[DFT (PBEsol)] orthorhombic ordered Sr0.5Ca0.5RuO3 (Amm2), uniaxial strain ε = +1.6% along [001] (remark: doubtful: the k-mesh, or the interpolation on it, may be too coarse): DOS within ~0.2 eV of EF = 0.696 states/eV per atom, spin polarization P close to the Fermi level = 0.90 %, maximum atom-resolved spin moment = 0.130 μB
[SCAN] monoclinic ordered SnCdS0.5Se1.5 (Pm), at a pressure of 2 GPa: DOS within ~0.2 eV of EF = 0.102 states/eV per atom
[DFT (PBEsol)] C54 TiSi2 (Fddd), +2% uniaxial strain along [001]: DOS within ~0.2 eV of EF = 0.380 states/eV per atom, energy difference ΔE with respect to the unstrained lattice = 6.532 meV per atom, uniaxial stress σ (positive in tension) = 7.681 GPa
[GFN1-xTB (tight binding)] monoclinic CGeSi2 (Cm), shear strain of +2.4% between the [010] and [001] directions: DOS within ~0.2 eV of EF = 0.051 states/eV per atom, energy difference ΔE with respect to the unstrained lattice = 2.034 meV per atom, shear stress σs = 1.668 GPa
[DFT (PBEsol)] tetragonal Al4Sr (I4/mmm), ε_biax = -0.8% in the (100) plane: DOS within ~0.2 eV of EF = 0.255 states/eV per atom, energy difference ΔE with respect to the unstrained lattice = 0.783 meV per atom, average in-plane stress (σxx + σyy)/2 (tensile > 0) = -0.777 GPa
[WC] cubic RuSi2 (Fm-3m), at the lattice parameters of CoSi2: DOS within ~0.2 eV of EF = 0.578 states/eV per atom, mean Fermi velocity ⟨vF⟩ = 6.648 10⁵ m/s
[vdW-DF2] orthorhombic Mo2PdPt3 (Pmm2), ε_biax = +1% in the (001) plane: DOS within ~0.2 eV of EF = 0.778 states/eV per atom, energy difference ΔE with respect to the unstrained lattice = 4.132 meV per atom, average in-plane stress (σxx + σyy)/2 (tensile > 0) = 3.713 GPa
[DFT (r2SCAN)] CuPt-ordered In0.5Ga0.5Sb (R3m): DOS within ~0.2 eV of EF = 0.009 states/eV per atom
[DFT (PBE)] cubic NbRu4Ti (F-43m), at the lattice parameters of TiNbCo4: DOS within ~0.2 eV of EF = 0.784 states/eV per atom
[DFT (PBE)] trigonal C4Si3Ta (P3m1): DOS within ~0.2 eV of EF = 0.300 states/eV per atom
[DFT (PBE)] NiAs-type titanium monosulfide, uniaxial strain ε = +0.8% along [0001]: DOS within ~0.2 eV of EF = 0.536 states/eV per atom
[DFT (PBE)] cubic W2Zr (Fd-3m), -3.6% biaxial (001) strain at constant perpendicular cell length: DOS within ~0.2 eV of EF = 0.451 states/eV per atom, energy difference ΔE with respect to the unstrained lattice = 78.02 meV per atom, average in-plane stress (σxx + σyy)/2 (tensile > 0) = -20.11 GPa
[DFT (r2SCAN)] Au7Cu3 (C2) (remark: doubtful: the k-mesh, or the interpolation on it, may be too coarse): DOS within ~0.2 eV of EF = 0.300 states/eV per atom
[DFT (PBE)] HfCoSi (F-43m): DOS within ~0.2 eV of EF = 1.378 states/eV per atom, mean Fermi velocity ⟨vF⟩ = 1.772 10⁵ m/s, spin polarization P close to the Fermi level = -28.34 %, maximum atom-resolved spin moment = 0.404 μB
[DFT (PBE)] orthorhombic CoFe2Pt (Cmmm), at the lattice parameters of Fe2CoNi: DOS within ~0.2 eV of EF = 0.962 states/eV per atom, mean Fermi velocity ⟨vF⟩ = 2.984 10⁵ m/s, spin polarization P close to the Fermi level = -23.40 %, maximum atom-resolved spin moment = 2.467 μB
[AM05] tetragonal CoNiSi4 (P4/mmm), uniaxial strain ε = +0.75% along [001]: DOS within ~0.2 eV of EF = 0.185 states/eV per atom, energy difference ΔE with respect to the unstrained lattice = 0.296 meV per atom, uniaxial stress σ (positive in tension) = 1.113 GPa
[PW91] MoReS4 (Pm): DOS within ~0.2 eV of EF = 0.520 states/eV per atom
[optB88-vdW] tetragonal GeIrRuSi (P4mm): DOS within ~0.2 eV of EF = 0.534 states/eV per atom, mean Fermi velocity ⟨vF⟩ = 4.451 10⁵ m/s
[WC] fcc silver: DOS within ~0.2 eV of EF = 0.264 states/eV per atom, mean Fermi velocity ⟨vF⟩ = 14.18 10⁵ m/s, shear modulus (VRH average) = 34.77 GPa, polycrystalline Young's modulus (Hill) = 95.16 GPa, elastic constant C11 = 145.3 GPa, elastic constant C12 = 108.3 GPa; vs measured: shear modulus 30.3 GPa (293 K, isotropic aggregate), Young's modulus 75.8 GPa (fcc, average), C11 122 GPa (cubic, single crystal, 298 K, adiabatic), C12 90 GPa (fcc, single crystal)
[DFT (PBE)] tetragonal N3Ti2Zr (I4/mmm): DOS within ~0.2 eV of EF = 0.392 states/eV per atom
[r2SCAN+D4] ThAu (Cmcm), +1.5% biaxial strain in the (001) plane: DOS within ~0.2 eV of EF = 1.046 states/eV per atom, mean Fermi velocity ⟨vF⟩ = 3.389 10⁵ m/s
[DFT (PBE)] Ti6GaPb (P-6m2), +3% uniaxial strain along [11-20], other dimensions held (remark: doubtful): DOS within ~0.2 eV of EF = 0.968 states/eV per atom
[RPBE] orthorhombic Nb2O6PbTa (Amm2) (remark: doubtful): DOS within ~0.2 eV of EF = 0.319 states/eV per atom
[r2SCAN+rVV10] rhombohedral NiPtSe2 (R3m): DOS within ~0.2 eV of EF = 0.543 states/eV per atom, mean Fermi velocity ⟨vF⟩ = 5.978 10⁵ m/s
[DFT (PBE)] tetragonal Ag4CCd2S2 (P4/mmm), at a pressure of 1.5 GPa (remark: doubtful): DOS within ~0.2 eV of EF = 0.370 states/eV per atom
[PBE+U] tetragonal Al2O6SnSr (P4/mmm): DOS within ~0.2 eV of EF = 0.224 states/eV per atom
[DFT (PBEsol)] orthorhombic CCrS (Pmn21): DOS within ~0.2 eV of EF = 0.642 states/eV per atom
[DFT (LDA)] Ti2PdCu (Pmm2): DOS within ~0.2 eV of EF = 1.061 states/eV per atom, mean Fermi velocity ⟨vF⟩ = 2.504 10⁵ m/s
[DFT (LDA)] orthorhombic InNi3 (Pmmm): DOS within ~0.2 eV of EF = 1.054 states/eV per atom, mean Fermi velocity ⟨vF⟩ = 2.310 10⁵ m/s, maximum atom-resolved spin moment = 0.001 μB
[DFT (PBE)] NbPdS6Ta, 2D sheet, uniaxial Δa/a0 = +1.5%, with a the shortest lattice vector: DOS within ~0.2 eV of EF = 0.134 states/eV per atom, energy difference ΔE with respect to the unstrained lattice = 2.121 meV per atom, uniaxial membrane stress (negative in compression) = 1.471 N/m
[DFT (PBEsol)] cubic FeNbO6Pb2 (Fm-3m), at a pressure of 5 GPa (remark: doubtful): DOS within ~0.2 eV of EF = 0.298 states/eV per atom, spin polarization P close to the Fermi level = 7.67 %, maximum atom-resolved spin moment = 3.599 μB; vs measured: PbFe0.5Nb0.5O3 (alloy, rhombohedral perovskite, R3) at ambient pressure: ordered moment 2.55 μB (polycrystal, for Fe, 4.2 K, neutron diffraction)
[DFT (PBEsol)] rhombohedral Co2FP (R-3m), at a pressure of 2 GPa: DOS within ~0.2 eV of EF = 0.675 states/eV per atom, mean Fermi velocity ⟨vF⟩ = 2.769 10⁵ m/s